According to r²SCAN, the 11 O atoms (those within 4 Å of the defect) at an O vacancy holding one H (charge +1; as H on metal; the missing O was bonded to 1 In and 3 Zn; nearest metals Zn at 1.7 Å, Zn at 2.2 Å, In at 2.2 Å, Zn at 2.5 Å and Zn at 3.2 Å) in a-In-Zn-O (cation ratio In:Zn = 1:3) (remark: not checked against measurements; a learned potential made the glass; without the cell's charged background, about 0.2 eV higher per unit of positive charge) has an average defect-induced change in the initial-state O 1s binding energy of the same atoms of 0.17 eV. At the r²SCAN ΔSCF on r²SCAN+rVV10 geometries level, an O atom (in a molecule with no bond to the surface; bonded to C and Si; one of 3 alike) of intact adsorbed SiPh(OMe)3 on amorphous SiO2 with 4.1 Si-CH3 per nm² (coverage 0.69 per nm²) (remark: not checked against measurements; one small patch, and a learned potential made the glass) shows an initial-state part of the O 1s shift (relative to O bonded to C and Si in gaseous SiPh(OMe)3) of -0.07 eV. At the rev-vdW-DF2 level, an ordered monolayer of C6H6O (R-OH → RO* + ½ H2, R = phenyl) on pristine Ni(111) (molecular coverage 3.21 nm⁻², 1 per periodic cell) shows a mean number of adsorbate–substrate bonds of 5 per molecule, an average O–Ni bond length (molecule–surface) of 2.01 Å and an average C–Ni bond length (molecule–surface) of 2.17 Å. According to RPBE at r²SCAN's lattice, a pair made of a native O interstitial and Al replacing Y (O_i–Al_Y) in cubic Y2O3 (space group Ia-3) (charge 0, C1 symmetry, local vibrational mode: the 2nd highest of 2, mainly a stretch of O-Al) (remark: its lab check passed, but had no case like this; may lie within the host's longitudinal optical band) has a vibrational frequency in the harmonic approximation of 635 cm⁻¹. According to RPBE//rev-vdW-DF2, the elementary step Ta(CH3)(NH3)Cl2(ad) → Ta(CH3)Cl2(ad) + NH3(ad) on ε-TaN(10-11) terminated by N atoms (remark: this method puts whole depositions too far uphill) has a reaction energy for separately adsorbed reactants and products of -0.72 eV. At the PBEsol ΔSCF on r²SCAN geometries level, a Hf atom (bonded to 5 O at 2.01 to 2.07 Å; bonded to the added O; 2.8 Å into the amorphous HfO2 from the electrode's outer plane) at O on N's site (0.9 Å outside the electrode's outer plane) in a stack of a-HfO2 between two TaN(001) contacts (4.8 extra O/nm²) (remark: atoms' shifts narrowly missed their lab check; one small model of the interface; the stack has a lower, rebuilt form; a final state screened by an electron from the metal, up to 1 eV under the poorly screened one; the oxide's binding energies are probably too high) shows a Hf 4f chemical shift with respect to HfF4 vapour (solid's binding energy from the Fermi level, vapour's from the vacuum level) of -8.40 eV. At the r²SCAN+rVV10 level, the etch step (*N)SiF3 + CF4(g) → *N(CF3) + SiF4(g) (CF4 breaking the last Si-N back bond; once the site has reacted with 2 HF) on amorphous Si3N4 with 4.3 F and 4.3 NH per nm² (at the Si that starts bonded to F at 1.57, F at 1.58, F at 1.58 and N at 1.67 Å, whose 1.67 Å bond breaks, 1.16 nm² cell) (remark: a structure isn't fully relaxed; one patch of a glass that a learned potential made; one site of one small amorphous model; the surface is metastable, as it has a lower form; so low a frequency is only rough) shows a lower bound on the magnitude of the TS imaginary frequency of 172 cm⁻¹. At the HSE level, As replacing O (AsO) in ZnO (net spin moment: 0 μB for charge +5, 1 μB for charge +4, metastable defect configuration for charge +5) (remark: it has rearranged away from the named sites; one charge is never the lowest (negative U); the same atoms are lower as another defect; an unsure charge correction; one vibration describes it poorly; from an extrapolated curve; such barriers missed their lab check, and real ones can be far lower) shows an E_b,n (classical, CC diagram, q = +5 before capture) of 0.03 eV, a Marcus barrier for electron capture in charge state +5 of 0.04 eV and an E_b (Marcus), hole capture, q = +4 of 0.10 eV. At the r²SCAN molecular dynamics level, the recoil ejection of Al from the surface of NiAl (110) (bare starting surface, added chlorine coverage 4.3 nm⁻²) (kick along the outward normal to the Al atom, which has 6 Al-Ni, 4 Al-Al and 1 Al-Cl bonds to the surface and lies 1.92 Å below the highest atom, 0.92 nm² cell at 0 K, one trajectory after a recoil of 9.264 eV) shows a F_restoring on Al at t = 62.24 fs of 0.89 eV/Å, a F_restoring on Al at t = 75.4 fs of 0.83 eV/Å, a F_restoring on Al at t = 89.4 fs of 0.72 eV/Å, a F_restoring on Al at t = 104.1 fs of 0.50 eV/Å, a F_restoring on Al at t = 121.49 fs of 0.36 eV/Å and a F_restoring on Al at t = 141.69 fs of 0.20 eV/Å. At the GGA-PBEsol level, a single W adatom on Mo(110) with Cr in a quarter of its top layer (remark: the added element's arrangement is assumed) shows a distance to the closest Cr atom at the energetically most favorable site of 2.24 Å, an adatom height at the lowest-energy site, relative to the outermost atom of the clean surface of 1.64 Å, an atoms-in-molecules (AIM) charge at the lowest-energy site of -0.21 e and a size of the adatom's Hirshfeld spin moment at its lowest-energy binding site of 0.00 μB. According to r²SCAN on HSE06 geometries, Nb on Zr's site next to interstitial O in monoclinic ZrO2 (space group P21/c) (charge 0, spin 1/2, about C1 symmetry, nucleus: Nb with 7 O at 1.92 to 2.39 Å, part of the defect, 3.72 Å from the atom with the most spin) (remark: transition-metal guests' couplings missed their lab check; this charge is never the stable one; in a test radical the isotropic part was over 25% off the all-electron value) has a ⁹³Nb isotropic hyperfine coupling constant of 0.09 MHz and an anisotropic hyperfine constant b of ⁹³Nb (A∥ = a + 2b) of 0.35 MHz. At the r²SCAN with HSE06 band edges level, Nb replacing B (NbB) in Al7BN8 (space group Cm) (chemically ordered alloy) shows a highest thermodynamically stable charge state of 2 e. At the harmonic transition-state theory on optB88-vdW//rev-vdW-DF2 level, CH3CH2I* dissociation to CH2CH2I* + H* on C2H5/Ru(0001) with 4.9 C2H5 species/nm² (in-plane cell area 1.02 nm²) (remark: the same calculation in rev-vdW-DF2 missed its lab check on clean surfaces' barriers; the layer has a lower arrangement that the search missed; the barrier may be too high, as the path starts above the reactants' lowest state; the search may have missed a lower arrangement of the layer; any barrier to entering the layer is left out) shows a log10 of the reactive sticking probability at 300 °C, assuming no blocking by the layer of -5.5. At the transition-state theory with Eckart tunneling on ωB97M-V//ωB97X-D3(BJ) level, the insertion reaction SiBr4 + SiF2 → SiBr3SiBrF2 in the gas phase (remark: this method missed its lab check on rates; may be far slower at low pressure) shows a log10 of the high-pressure-limit rate constant (cm³ molecule⁻¹ s⁻¹) at 100 °C of -24.2, a log10 of the high-pressure-limit rate constant (cm³ molecule⁻¹ s⁻¹) at 200 °C of -22.1, a log10 of the high-pressure-limit rate constant (cm³ molecule⁻¹ s⁻¹) at 300 °C of -20.7 and a log10 of the high-pressure-limit rate constant (cm³ molecule⁻¹ s⁻¹) at 400 °C of -19.7. According to DFT-LDA, TiO2:Dy,Ta (rutile, 1 Dy_Ti + 1 Ta_Ti in 16 f.u.) (stress-free Cm structure, most stable atomic arrangement found, ideal rutile cell setting (a ≤ b)) (remark: the same calculation in r2SCAN+rVV10 missed its lab check; the rutile cell can't hold a distortion that may lower it; functionals disagree on how polar it is; the cell is polar, so this may be a frozen ferroelectric's response; undoped rutile TiO2 comes out much too soft) has a frequency of the a-polarised soft phonon of 33 cm⁻¹, a soft-mode frequency along the b axis of 33 cm⁻¹, a soft-mode wavenumber along c of 35 cm⁻¹, a fractional soft-mode contribution to ε_ion along a of 0.40, a soft-mode fraction of the ionic dielectric constant along b of 0.40 and a soft-mode fraction of the ionic dielectric constant along c of 0.89. At the r²SCAN level, C on As's site next to O on As's site in zinc-blende AlAs (space group F-43m) (charge 0, Cs symmetry, local vibrational mode: the 5th highest of 12 found about its light atoms) (remark: further local modes may be missing) shows a vibrational frequency in the harmonic approximation of 452 cm⁻¹ and a harmonic wavenumber after ¹⁶O → ¹⁸O isotopic substitution of the defect's oxygen of 434 cm⁻¹. According to HSE06-D3(BJ)//r²SCAN+rVV10, the ligand transfer F* + CH3OH → OCH3* + HF, which hands OCH3 to a top Ga atom (originally bonded to 3 F and 2 O) on fluorinated β-Ga2O3 (010) surface with an F coverage of 11.6 nm⁻² (surface area of 1.37 nm² per cell) (remark: not checked against measurements; the surface is metastable, as it has a lower form) has an adsorption energy before reaction (negative if bound) of -1.70 eV, a ΔE_r from isolated reactants to desorbed products of -0.22 eV, a ΔE_rxn (separated reactants → adsorbed products, before desorption) of -1.30 eV and an energy to desorb the gaseous product of 1.09 eV. At the GGA-PBEsol level, ordered C-for-Ge substitution (1 per 16 Ge sites) in Ge (space group Fd-3m) (cell formula Ge15C, SG F-43m, charge 0, shear plane (111), shear direction [11-2], other σ_ij = 0) (remark: not checked against measurements; earlier instabilities weren't tested) shows an ideal shear strength (ISS) taken as the first peak in true stress of 4.26 GPa, an engineering shear strain γ_m corresponding to the stress maximum of 21 % and a change in ideal shear strength relative to the pure host of -10.1 %. At the HSE level, a Mg-vacancy complex (VC–MgC) in diamond (C) (defect charge -1, spin quantum number 3/2, local symmetry approx. C2h) (remark: such values missed their lab check; the ground state is unsure; not corrected for spin contamination; values under 150 MHz may be the supercell's) shows an electron spin dipole-dipole part of the fine-structure parameter D of 610 MHz and an unsigned ZFS E value (electron spin dipolar term only) of 14 MHz. According to HSE, Ga replacing Si (GaSi) in 3C-SiC (N↑ − N↓ equivalent to 1 μB at q = 0 and 0 μB at q = -1) (remark: such energies were too low in their lab check) has a vertical PL energy, conduction band electron captured by the defect at q = 0 of 1.59 eV and a vertical absorption energy for exciting a valence band electron to the defect at charge 0 of 0.64 eV. According to HSE, Sn on Hf's site next to W on Hf's site in monoclinic HfO2 (space group P21/c) (charge -1, spin 1/2, about C1 symmetry, nucleus: O with 2 Hf at 2.01 to 2.09 Å and 1 Sn at 2.09 Å, 3.85 Å from the atom with the most spin) (remark: this charge is never the stable one; may be spin-contaminated) has a local p-channel spin population (PAW-sphere projection) of -0.043 electrons. At the rev-vdW-DF2 level, (CH3)3CNH2/Ir(111) with 1.9 EtCp nm⁻² preadsorbed (in-plane cell area 1.61 nm²) (remark: this method missed its lab check on clean surfaces; the clean surface's cell may differ in width) shows an adsorption energy penalty vs. the clean surface (positive = weaker binding) of 0.25 eV. At the r²SCAN level, a Si dangling bond (backed by three O) with added O near the interface of SiO2 on Si(110) (4.3 Å into the amorphous SiO2 from interface 2) (remark: one site in one model; shallow levels aren't counted; a lower structure may be missing) shows an equilibrium charge state for any Fermi level position in the Si gap of -1 e. According to r²SCAN, interstitial O near the interface of SiO2 on Si0.75Ge0.25(001) strained to Si (1.9 Å into the amorphous SiO2 from interface 1, bonded to 1 Ge + 2 Si at charge +1, bonded to 2 Si at charge -2, Fermi level at the VBM of Si0.75Ge0.25, against O2 molecules) (remark: one site in one model; its depth differs with its charge; not checked against measurements) has an E^f (q = +1) of -2.69 eV.